Within PET-OMat-S (machine-learned potential), CsF₅KMoO in #44 (remark: doubtful: the cell and its end members may not have kept one structure) is found to have an energy relative to the composition-weighted average of Cs₂MoOF₅ and K₂MoOF₅ in their I4mm forms of 8.030 meV per atom.